Calculated properties

According to r2SCAN meta-GGA, Pt6AuAl intermetallic (space group P4/mmm, #123) has a Drude plasma frequency of 5.69 eV, a root mean square (RMS) electron velocity on the Fermi surface of 4.36 ×10⁵ m/s, an interconnect figure of merit ρλ of 7.27 ×10⁻¹⁶ Ω m², a plasma frequency along the direction where it is lowest of 5.35 eV, a ħω_p (max) of 5.85 eV and a resistivity scaling figure of merit ρλ for the best axis of 7.05 ×10⁻¹⁶ Ω m².
According to r2SCAN meta-GGA, CaCu2AlSi (calcium copper aluminum silicide) (space group Imm2, #44) has a Drude plasma frequency of 5.51 eV, a root mean square (RMS) electron velocity on the Fermi surface of 7.19 ×10⁵ m/s, an interconnect figure of merit ρλ of 12.2 ×10⁻¹⁶ Ω m², a plasma frequency along the direction where it is lowest of 4.69 eV, a ħω_p (max) of 6.34 eV and a resistivity scaling figure of merit ρλ for the best axis of 10.5 ×10⁻¹⁶ Ω m².
At the r2SCAN meta-GGA level, CaYMg14 intermetallic (space group P4/mmm, #123) shows a Drude plasma frequency of 4.36 eV, a root mean square (RMS) electron velocity on the Fermi surface of 6.79 ×10⁵ m/s, an interconnect figure of merit ρλ of 18.9 ×10⁻¹⁶ Ω m², a plasma frequency along the direction where it is lowest of 3.70 eV, a ħω_p (max) of 4.66 eV and a resistivity scaling figure of merit ρλ for the best axis of 17.0 ×10⁻¹⁶ Ω m².
According to r2SCAN meta-GGA, AcNiSi3 (actinium nickel silicide) (space group I4mm, #107) has a Drude plasma frequency of 4.71 eV, a root mean square (RMS) electron velocity on the Fermi surface of 8.59 ×10⁵ m/s, an interconnect figure of merit ρλ of 19.8 ×10⁻¹⁶ Ω m², a plasma frequency along the direction where it is lowest of 2.38 eV, a ħω_p (max) of 5.51 eV and a resistivity scaling figure of merit ρλ for the best axis of 14.9 ×10⁻¹⁶ Ω m².
According to r2SCAN meta-GGA, Y6SbS5 (space group C2/m) has a Drude plasma frequency of 3.81 eV, a root mean square (RMS) electron velocity on the Fermi surface of 5.52 ×10⁵ m/s, an interconnect figure of merit ρλ of 20.0 ×10⁻¹⁶ Ω m², a plasma frequency along the direction where it is lowest of 3.37 eV, a ħω_p (max) of 4.05 eV and a resistivity scaling figure of merit ρλ for the best axis of 18.4 ×10⁻¹⁶ Ω m².
At the r2SCAN meta-GGA level, MgNi4Au intermetallic (space group F-43m, #216) shows a Drude plasma frequency of 4.43 eV, a root mean square (RMS) electron velocity on the Fermi surface of 3.75 ×10⁵ m/s, an interconnect figure of merit ρλ of 10.6 ×10⁻¹⁶ Ω m² and a current spin polarization of 14 %.
According to r2SCAN meta-GGA, MgCrTeO6 (space group P-31c) has a Drude plasma frequency of 1.50 eV, a root mean square (RMS) electron velocity on the Fermi surface of 1.88 ×10⁵ m/s, an interconnect figure of merit ρλ of 43.3 ×10⁻¹⁶ Ω m², a plasma frequency along the direction where it is lowest of 1.21 eV, a ħω_p (max) of 1.96 eV and a resistivity scaling figure of merit ρλ for the best axis of 27.8 ×10⁻¹⁶ Ω m².
According to r2SCAN meta-GGA, Ca2YZn4Si4 (space group Immm) has a Drude plasma frequency of 3.49 eV, a root mean square (RMS) electron velocity on the Fermi surface of 5.28 ×10⁵ m/s, an interconnect figure of merit ρλ of 22.9 ×10⁻¹⁶ Ω m², a plasma frequency along the direction where it is lowest of 2.25 eV, a ħω_p (max) of 3.98 eV and a resistivity scaling figure of merit ρλ for the best axis of 17.0 ×10⁻¹⁶ Ω m².
According to r2SCAN meta-GGA, ScZr3Fe intermetallic (space group Pnma, #62) has a Drude plasma frequency of 1.85 eV, a root mean square (RMS) electron velocity on the Fermi surface of 1.79 ×10⁵ m/s, an interconnect figure of merit ρλ of 29.1 ×10⁻¹⁶ Ω m², a plasma frequency along the direction where it is lowest of 1.37 eV, a ħω_p (max) of 2.50 eV and a resistivity scaling figure of merit ρλ for the best axis of 18.2 ×10⁻¹⁶ Ω m².
At the r2SCAN meta-GGA level, Zr4Ti2C3S3 (space group C2/c) shows a Drude plasma frequency of 2.67 eV, a root mean square (RMS) electron velocity on the Fermi surface of 4.37 ×10⁵ m/s, an interconnect figure of merit ρλ of 32.6 ×10⁻¹⁶ Ω m², a plasma frequency along the direction where it is lowest of 1.74 eV, a ħω_p (max) of 3.03 eV and a resistivity scaling figure of merit ρλ for the best axis of 25.8 ×10⁻¹⁶ Ω m².
According to r2SCAN meta-GGA, Pd2Pt6In intermetallic (space group C2/m, #12) has a Drude plasma frequency of 5.76 eV, a root mean square (RMS) electron velocity on the Fermi surface of 4.06 ×10⁵ m/s, an interconnect figure of merit ρλ of 6.94 ×10⁻¹⁶ Ω m², a plasma frequency along the direction where it is lowest of 5.06 eV, a ħω_p (max) of 6.38 eV and a resistivity scaling figure of merit ρλ for the best axis of 5.63 ×10⁻¹⁶ Ω m².
At the r2SCAN+rVV10 level, AuGe3Te4 (space group Amm2, #38) shows a Drude plasma frequency of 4.85 eV, a root mean square (RMS) electron velocity on the Fermi surface of 8.40 ×10⁵ m/s, an interconnect figure of merit ρλ of 18.3 ×10⁻¹⁶ Ω m², a plasma frequency along the direction where it is lowest of 4.48 eV, a ħω_p (max) of 5.46 eV and a resistivity scaling figure of merit ρλ for the best axis of 15.3 ×10⁻¹⁶ Ω m².
At the r2SCAN meta-GGA level, Sc2MgFe (space group P4/mmm) shows a Drude plasma frequency of 3.87 eV, a root mean square (RMS) electron velocity on the Fermi surface of 3.93 ×10⁵ m/s, an interconnect figure of merit ρλ of 14.8 ×10⁻¹⁶ Ω m², a plasma frequency along the direction where it is lowest of 3.23 eV, a ħω_p (max) of 4.16 eV and a resistivity scaling figure of merit ρλ for the best axis of 12.7 ×10⁻¹⁶ Ω m².
At the r2SCAN meta-GGA level, BaLa2Si6 (barium lanthanum silicide) (space group P6/mmm, #191) shows a Drude plasma frequency of 4.95 eV, a root mean square (RMS) electron velocity on the Fermi surface of 6.05 ×10⁵ m/s, an interconnect figure of merit ρλ of 12.9 ×10⁻¹⁶ Ω m², a plasma frequency along the direction where it is lowest of 3.34 eV, a ħω_p (max) of 5.58 eV and a resistivity scaling figure of merit ρλ for the best axis of 10.4 ×10⁻¹⁶ Ω m².
According to r2SCAN meta-GGA, MgAu3 intermetallic (space group P6_3/mmc, #194) has a Drude plasma frequency of 7.32 eV, a root mean square (RMS) electron velocity on the Fermi surface of 11.5 ×10⁵ m/s, an interconnect figure of merit ρλ of 11.0 ×10⁻¹⁶ Ω m², a plasma frequency along the direction where it is lowest of 6.90 eV, a ħω_p (max) of 8.10 eV and a resistivity scaling figure of merit ρλ for the best axis of 9.47 ×10⁻¹⁶ Ω m².
At the r2SCAN meta-GGA level, Ni3Rh4Ir intermetallic (space group C2/m, #12) shows a Drude plasma frequency of 4.68 eV, a root mean square (RMS) electron velocity on the Fermi surface of 3.11 ×10⁵ m/s, an interconnect figure of merit ρλ of 7.84 ×10⁻¹⁶ Ω m², a plasma frequency along the direction where it is lowest of 4.28 eV, a ħω_p (max) of 4.98 eV and a resistivity scaling figure of merit ρλ for the best axis of 7.21 ×10⁻¹⁶ Ω m².
At the r2SCAN meta-GGA level, LaRuPdSi2 (lanthanum ruthenium palladium silicide) (space group I-4m2, #119) shows a Drude plasma frequency of 3.87 eV, a root mean square (RMS) electron velocity on the Fermi surface of 4.47 ×10⁵ m/s, an interconnect figure of merit ρλ of 16.4 ×10⁻¹⁶ Ω m², a plasma frequency along the direction where it is lowest of 3.33 eV, a ħω_p (max) of 4.76 eV and a resistivity scaling figure of merit ρλ for the best axis of 11.7 ×10⁻¹⁶ Ω m².
According to r2SCAN meta-GGA, Mn2PdS4 (manganese palladium sulfide) (space group Fd-3m, #227) has a Drude plasma frequency of 2.64 eV, a root mean square (RMS) electron velocity on the Fermi surface of 3.87 ×10⁵ m/s, an interconnect figure of merit ρλ of 28.8 ×10⁻¹⁶ Ω m² and a current spin polarization of 84 %.
According to r2SCAN meta-GGA, CaYCu2 intermetallic (space group P4/mmm, #123) has a Drude plasma frequency of 5.01 eV, a root mean square (RMS) electron velocity on the Fermi surface of 5.32 ×10⁵ m/s, an interconnect figure of merit ρλ of 11.2 ×10⁻¹⁶ Ω m², a plasma frequency along the direction where it is lowest of 4.45 eV, a ħω_p (max) of 5.27 eV and a resistivity scaling figure of merit ρλ for the best axis of 10.5 ×10⁻¹⁶ Ω m².
At the r2SCAN meta-GGA level, La2RuAu3Al4 intermetallic (space group P-4m2, #115) shows a Drude plasma frequency of 3.48 eV, a root mean square (RMS) electron velocity on the Fermi surface of 4.44 ×10⁵ m/s, an interconnect figure of merit ρλ of 19.8 ×10⁻¹⁶ Ω m², a plasma frequency along the direction where it is lowest of 2.31 eV, a ħω_p (max) of 3.94 eV and a resistivity scaling figure of merit ρλ for the best axis of 15.6 ×10⁻¹⁶ Ω m².
At the r2SCAN meta-GGA level, ThAs2 (thorium arsenide) (space group Pnma, #62) shows a Drude plasma frequency of 0.73 eV, a root mean square (RMS) electron velocity on the Fermi surface of 3.12 ×10⁵ m/s, an interconnect figure of merit ρλ of 309 ×10⁻¹⁶ Ω m², a plasma frequency along the direction where it is lowest of 0.51 eV, a ħω_p (max) of 0.85 eV and a resistivity scaling figure of merit ρλ for the best axis of 231 ×10⁻¹⁶ Ω m².
At the r2SCAN meta-GGA level, YMg2Au8 intermetallic (space group C2/m, #12) shows a Drude plasma frequency of 5.00 eV, a root mean square (RMS) electron velocity on the Fermi surface of 8.27 ×10⁵ m/s, an interconnect figure of merit ρλ of 17.1 ×10⁻¹⁶ Ω m², a plasma frequency along the direction where it is lowest of 4.85 eV, a ħω_p (max) of 5.10 eV and a resistivity scaling figure of merit ρλ for the best axis of 16.7 ×10⁻¹⁶ Ω m².
At the r2SCAN meta-GGA level, Mn3Co3Ga2 intermetallic (space group Pmmm, #47) shows a Drude plasma frequency of 3.95 eV, a root mean square (RMS) electron velocity on the Fermi surface of 3.68 ×10⁵ m/s, an interconnect figure of merit ρλ of 14.3 ×10⁻¹⁶ Ω m², a plasma frequency along the direction where it is lowest of 3.79 eV, a ħω_p (max) of 4.20 eV and a resistivity scaling figure of merit ρλ for the best axis of 13.2 ×10⁻¹⁶ Ω m².
According to r2SCAN meta-GGA, Mg5Ag4Zn intermetallic (space group P4/mmm, #123) has a Drude plasma frequency of 7.45 eV, a root mean square (RMS) electron velocity on the Fermi surface of 12.0 ×10⁵ m/s, an interconnect figure of merit ρλ of 11.0 ×10⁻¹⁶ Ω m², a plasma frequency along the direction where it is lowest of 6.96 eV, a ħω_p (max) of 7.68 eV and a resistivity scaling figure of merit ρλ for the best axis of 10.4 ×10⁻¹⁶ Ω m².
According to r2SCAN meta-GGA, La2Ga2Sn intermetallic (space group P4/mbm, #127) has a Drude plasma frequency of 2.37 eV, a root mean square (RMS) electron velocity on the Fermi surface of 3.82 ×10⁵ m/s, an interconnect figure of merit ρλ of 39.4 ×10⁻¹⁶ Ω m², a plasma frequency along the direction where it is lowest of 1.80 eV, a ħω_p (max) of 2.61 eV and a resistivity scaling figure of merit ρλ for the best axis of 35.4 ×10⁻¹⁶ Ω m².
According to r2SCAN meta-GGA, Hf2Zr2C3 (hafnium zirconium carbide) (space group C2/m, #12) has a Drude plasma frequency of 3.66 eV, a root mean square (RMS) electron velocity on the Fermi surface of 4.80 ×10⁵ m/s, an interconnect figure of merit ρλ of 18.6 ×10⁻¹⁶ Ω m², a plasma frequency along the direction where it is lowest of 2.60 eV, a ħω_p (max) of 4.60 eV and a resistivity scaling figure of merit ρλ for the best axis of 12.9 ×10⁻¹⁶ Ω m².
At the r2SCAN meta-GGA level, FeAuZn intermetallic (space group P4/nmm, #129) shows a Drude plasma frequency of 5.30 eV, a root mean square (RMS) electron velocity on the Fermi surface of 6.57 ×10⁵ m/s, an interconnect figure of merit ρλ of 13.0 ×10⁻¹⁶ Ω m², a plasma frequency along the direction where it is lowest of 2.38 eV, a ħω_p (max) of 6.26 eV and a resistivity scaling figure of merit ρλ for the best axis of 9.50 ×10⁻¹⁶ Ω m².
According to r2SCAN meta-GGA, CoNi3Cu2 intermetallic (space group P-3m1, #164) has a Drude plasma frequency of 6.02 eV, a root mean square (RMS) electron velocity on the Fermi surface of 3.97 ×10⁵ m/s, an interconnect figure of merit ρλ of 8.08 ×10⁻¹⁶ Ω m², a plasma frequency along the direction where it is lowest of 5.77 eV, a ħω_p (max) of 6.14 eV and a resistivity scaling figure of merit ρλ for the best axis of 7.46 ×10⁻¹⁶ Ω m².
According to r2SCAN meta-GGA, ScNi2Cu3 intermetallic (space group P6/mmm, #191) has a Drude plasma frequency of 4.67 eV, a root mean square (RMS) electron velocity on the Fermi surface of 5.00 ×10⁵ m/s, an interconnect figure of merit ρλ of 12.6 ×10⁻¹⁶ Ω m², a plasma frequency along the direction where it is lowest of 4.54 eV, a ħω_p (max) of 4.93 eV and a resistivity scaling figure of merit ρλ for the best axis of 10.6 ×10⁻¹⁶ Ω m².
At the r2SCAN meta-GGA level, V13Fe3 intermetallic (space group Amm2, #38) shows a Drude plasma frequency of 4.44 eV, a root mean square (RMS) electron velocity on the Fermi surface of 3.27 ×10⁵ m/s, an interconnect figure of merit ρλ of 9.40 ×10⁻¹⁶ Ω m², a plasma frequency along the direction where it is lowest of 4.07 eV, a ħω_p (max) of 4.99 eV and a resistivity scaling figure of merit ρλ for the best axis of 7.51 ×10⁻¹⁶ Ω m².
According to r2SCAN meta-GGA, HfNiIrPt intermetallic (space group Pmmm, #47) has a Drude plasma frequency of 4.05 eV, a root mean square (RMS) electron velocity on the Fermi surface of 5.04 ×10⁵ m/s, an interconnect figure of merit ρλ of 16.9 ×10⁻¹⁶ Ω m², a plasma frequency along the direction where it is lowest of 3.45 eV, a ħω_p (max) of 4.48 eV and a resistivity scaling figure of merit ρλ for the best axis of 14.0 ×10⁻¹⁶ Ω m².
According to r2SCAN+rVV10, BaSnAs2 (space group I4/mcm) has a Drude plasma frequency of 0.32 eV, a root mean square (RMS) electron velocity on the Fermi surface of 2.45 ×10⁵ m/s, a plasma frequency along the direction where it is lowest of 0.27 eV and a ħω_p (max) of 0.39 eV.